Simulation summary

wurtzite ZnO (P63mc), In on Zn's site next to a vacancy of O, in its lowest form at each charge by DFT (r2SCAN) (remark: the pair may not be bound; its two charges lie on unlike sites or axes; one charge would lose its carrier to a band; not checked against measurements) -> trap level E<sub>t</sub> − E<sub>v</sub> (+3/+1) -0.18 eV, pressure dependence of the (+3/+1) level above E<sub>V</sub>, d(E<sub>T</sub> − E<sub>V</sub>)/dP -74 meV/GPa, pressure coefficient of the (+3/+1) transition level relative to the conduction band, as depth below the CBM 84 meV/GPa
loss of one H atom from adsorbed Ir(CH<sub>2</sub>CHCH<sub>2</sub>)<sub>3</sub> to the Ir(111) surface, leaving Ir(CH<sub>2</sub>CHCH<sub>2</sub>)<sub>2</sub>(CH<sub>2</sub>CHCH)* and H*, at a NH precoverage of 5.6 per nm², simulation cell of 1.61 nm² in the surface plane by RPBE//rev-vdW-DF2 (remark: the layer has a lower arrangement that the search missed; the search may have missed a lower arrangement of the layer; the reactant is unbound in this method, so this means little) -> activation energy from the adsorbed reactant 1.26 eV
NiAl (Pm-3m), randomly placed Si atoms on Al sites, 11.8 per 100 lattice sites, or 24% of the Al sites by r2SCAN on PBEsol geometries -> electronic density of states at the Fermi energy, N(E<sub>F</sub>) 0.32 states/(eV atom)
Ge-I, sulfur–carbon complex (SGe–CGe), total magnetic moment 1 μB for q = +1 and 0 μB for q = 0 by hybrid DFT (HSE06) -> trap level E<sub>t</sub> − E<sub>v</sub> (+1/0) 0.25 eV, trap depth E<sub>c</sub> − E<sub>t</sub> (+1/0) 0.54 eV